According to DFT (r2SCAN), EuAl$_{4}$ intermetallic (I4/mmm) has an electric field gradient V$_{zz}$ at Eu of 3.77 ×10²¹ V/m², a Eu-site field-gradient asymmetry parameter of 0.00, an absolute value of the nuclear quadrupole coupling constant of europium of 82.3 MHz and a Eu NQR frequency ν$_{NQR}$ (highest line) of 24.7 MHz.